Simulation summary

As measured, Sr2CuF6 (P-4b2) has a density of 4.29 g/cm³ (powder, direct density measurement). DFT (r2SCAN) gives Sr₂CuF₆ (Cmce) a rigidity modulus of 31.4 GPa, a Young's modulus of 82.3 GPa, a Poisson's ratio (μ) of 0.31, a mass density of 4.37 g/cm³, a B of 72.4 GPa and a universal anisotropy of 0.08.

DFT (r2SCAN) predicts that ZnInCrSe₄ (Imma) has a Vzz at the Zn nucleus of 0.21 ×10²¹ V/m², a quadrupole asymmetry parameter for zinc of 0.97, an absolute value of the nuclear quadrupole coupling constant of zinc of 0.634 MHz, a frequency of the uppermost Zn NQR line of 0.169 MHz, a Vzz at the In nucleus of 2.79 ×10²¹ V/m² and a quadrupole asymmetry parameter for indium of 0.01.